Calculated properties

gaseous fluorine (F2), F atom (bonded to F; one of 2 alike), isolated molecule
functional: HSE06 ΔSCF on r²SCAN+rVV10 geometries
F 1s ionization potential (IP, relative to vacuum, aligned to one experimental line): 696.73 eV
chemical shift ΔE_b of the fluorine 1s binding energy relative to fluorine bonded to hydrogen in HF vapour: 2.42 eV

amorphous Al2O3 film surface with an areal OH density of 7.2/nm², reaction O-H* + MoOF4 → O-MoOF3* + HF at a full inhibitor layer of aniline (bound by aniline + OH* → C6H6N* + H2O; 4.5 per nm²), less one molecule per cell,, 1.11 nm² cell, gas at 10 Pa
functional: transition-state theory on HSE06-D3(BJ)//r²SCAN+rVV10
remark: not checked against measurements; a higher saddle may lie on the way; its electronic state is in doubt; one patch of a glass that a learned potential made; the slab has a lower form; with estimated vibrations
log10 of the surface reaction rate constant relative to the adsorbed state, k in s⁻¹, T = 400 °C: 1.0